First-principles data

Compound  Symmetry  System  Method  Remark  Smallest nearest-neighbour separation between sulfur atoms [Å]  Smallest separation between any sulfur atom and its nearest rhodium neighbour [Å]  Smallest nearest-neighbour separation between rhodium atoms [Å]
rhodium  Fm-3m  random substitution of rhodium by sulfur, 5.8 defects per 100 lattice sites  GGA-PBEsol  many defects may have changed form on relaxing  3.08  2.26  2.55